First-principles data

Formula & Symmetry & Case & Functional & Remark & Result \\
\hline
protonolysis channel of the gas-phase TiCl$_{4}$ + (CH$_{3}$)$_{3}$CNH$_{2}$ reaction leading to Ti((CH$_{3}$)$_{3}$CNH)Cl$_{3}$ + HCl & - & - & ωB97X-D3(BJ) & - & activation entropy at 298 K and 1 bar (from separated reactants, singlet path) -163.6 J/(mol K); zero-point contribution to the activation enthalpy (from separated reactants, singlet path) -12.1 kJ/mol \\
orthorhombic hafnium dioxide & Pca2$_{1}$, No. 29 & In in an interstitial position (In$_{\mathrm{i}}$), in the lowest form on its migration path & r2SCAN & depends on the cell's size; not checked against measurements & relaxation volume (charge +3, Fermi level at the valence band top) 26.4 Å³; relaxation volume (charge +3, Fermi level at the conduction band bottom) 31.8 Å³ \\